Calculated properties

DFT (r2SCAN) predicts that Ba₁₃Nb₁₄O₄₂ (space group P1̄, No. 2) has a density ρ of 6.53 g/cm³, a formation energy with respect to competing phases of 0 meV/atom, an atomization energy per atom of 6.54 eV atom⁻¹ and a DOS at EF of 0.24 per eV per atom.
DFT (r2SCAN) gives La₂Ni₄GeSb₃ (space group P4̄m2, No. 115) a density ρ of 8.14 g/cm³, a formation energy with respect to competing phases of 16 meV/atom, an atomization energy per atom of 4.53 eV atom⁻¹ and a DOS at EF of 0.49 per eV per atom.
DFT (r2SCAN) predicts that ZrNiHg (space group Cmcm, No. 63) has a density ρ of 10.84 g/cm³, a formation energy with respect to competing phases of -8 meV/atom, an atomization energy per atom of 3.98 eV atom⁻¹ and a DOS at EF of 0.42 per eV per atom.
DFT (r2SCAN) predicts that W31Mo (space group Fm-3m) has a density ρ of 18.92 g/cm³, a formation energy with respect to competing phases of 0 meV/atom, an atomization energy per atom of 7.90 eV atom⁻¹ and a DOS at EF of 0.35 per eV per atom.
DFT (r2SCAN) predicts that Sr₇Os₄O₁₉ (space group C2/m, No. 12) has a density ρ of 7.13 g/cm³, a formation energy with respect to competing phases of -6 meV/atom, an atomization energy per atom of 5.49 eV atom⁻¹ and a DOS at EF of 0.28 per eV per atom.
DFT (r2SCAN) gives PrPd₂Cu₂Ag (space group Imm2, No. 44) a density ρ of 9.64 g/cm³, a formation energy with respect to competing phases of -32 meV/atom and a DOS at EF of 0.25 per eV per atom.
r²SCAN+rVV10 gives LiEu₂Al (space group P4/mmm, No. 123) a density ρ of 4.82 g/cm³, a formation energy with respect to competing phases of 37 meV/atom, an atomization energy per atom of 2.69 eV atom⁻¹ and a DOS at EF of 0.70 per eV per atom.
DFT (r2SCAN) predicts that ErFe3Ge2 (space group P63/mmc) has a density ρ of 8.51 g/cm³, a formation energy with respect to competing phases of 21 meV/atom and a DOS at EF of 0.59 per eV per atom.
DFT (r2SCAN) predicts that V₃Mo₃Ge₂ (space group R32, No. 155) has a density ρ of 8.64 g/cm³, a formation energy with respect to competing phases of -55 meV/atom, an atomization energy per atom of 5.19 eV atom⁻¹ and a DOS at EF of 0.39 per eV per atom.
DFT (r2SCAN) predicts that Cu₂Ga₂Te₃S (space group C2, No. 5) has a density ρ of 5.68 g/cm³, a formation energy with respect to competing phases of 30 meV/atom and an atomization energy per atom of 3.31 eV atom⁻¹.
r²SCAN+rVV10 predicts that orthorhombic PtSi (space group Pnma) has a density ρ of 12.39 g/cm³, an atomization energy per atom of 6.15 eV atom⁻¹ and a DOS at EF of 0.221 per eV per atom. As measured, it has a density of 12.4 g/cm³ (300 K).
DFT (r2SCAN) gives Li2AgIn (space group F-43m) a density ρ of 5.61 g/cm³, a formation energy with respect to competing phases of -5 meV/atom, an atomization energy per atom of 2.42 eV atom⁻¹ and a DOS at EF of 0.31 per eV per atom.
r²SCAN+rVV10 predicts that YB₃O₆ (yttrium metaborate) (space group C2/c, No. 15) has a density ρ of 3.81 g/cm³, a formation energy with respect to competing phases of 6 meV/atom and an atomization energy per atom of 7.05 eV atom⁻¹.
DFT (r2SCAN) predicts that Rh₅Si₃ (space group Pbam, No. 55) has a density ρ of 9.40 g/cm³, a formation energy with respect to competing phases of 42 meV/atom, an atomization energy per atom of 5.91 eV atom⁻¹ and a DOS at EF of 0.51 per eV per atom. Experiment gives it a density of 9.562 g/cm³ (X-ray).
DFT (r2SCAN) predicts that ilmenite-type TiSnO₃ has a density ρ of 4.43 g/cm³, a formation energy with respect to competing phases of 11 meV/atom and an atomization energy per atom of 5.84 eV atom⁻¹.
DFT (r2SCAN) predicts that TlAg23S8F8 (space group P1) has a density ρ of 7.09 g/cm³, a formation energy with respect to competing phases of 10 meV/atom and an atomization energy per atom of 3.05 eV atom⁻¹.
DFT (r2SCAN) predicts that CaPt₃Ge (space group P4/nmm, No. 129) has a density ρ of 12.58 g/cm³, a formation energy with respect to competing phases of 35 meV/atom, an atomization energy per atom of 5.40 eV atom⁻¹ and a DOS at EF of 0.25 per eV per atom.
r²SCAN+U+rVV10 predicts that NiSeO4 (space group Cmcm) has a density ρ of 4.87 g/cm³ and a formation energy with respect to competing phases of -76 meV/atom. As measured, NiSeO4 (Cmcm) has a density of 4.808 g/cm³ (NiSO4 type, 298 K, X-ray density, X-ray powder diffraction).
r²SCAN+rVV10 predicts that orthorhombic silicon diarsenide (space group Pbam, No. 55) has a density ρ of 4.23 g/cm³, a formation energy with respect to competing phases of -29 meV/atom and an atomization energy per atom of 3.75 eV atom⁻¹. As measured, it has a density of 4.3 g/cm³.
DFT (r2SCAN) gives Sn2Te3 (space group R-3m) a density ρ of 6.28 g/cm³, a formation energy with respect to competing phases of 2 meV/atom, an atomization energy per atom of 2.88 eV atom⁻¹ and a DOS at EF of 0.53 per eV per atom.
DFT (r2SCAN) predicts that Sc₁₂Cu₅Sn (space group Immm, No. 71) has a density ρ of 4.38 g/cm³, a formation energy with respect to competing phases of 27 meV/atom, an atomization energy per atom of 4.20 eV atom⁻¹ and a DOS at EF of 0.62 per eV per atom.
r²SCAN+rVV10 predicts that Bi₂O₂(SO₄) (space group C2/c, No. 15) has a density ρ of 7.80 g/cm³, a formation energy with respect to competing phases of -60 meV/atom and an atomization energy per atom of 4.36 eV atom⁻¹.
DFT (r2SCAN) gives Sc₂Ni₃Ru (space group P6₃/mmc, No. 194) a density ρ of 7.21 g/cm³, a formation energy with respect to competing phases of 5 meV/atom, an atomization energy per atom of 5.18 eV atom⁻¹ and a DOS at EF of 1.08 per eV per atom.
DFT (r2SCAN) gives Zr₁₅TaO₃₂ (space group P1, No. 1) a density ρ of 6.07 g/cm³, a formation energy with respect to competing phases of 13 meV/atom and an atomization energy per atom of 7.51 eV atom⁻¹.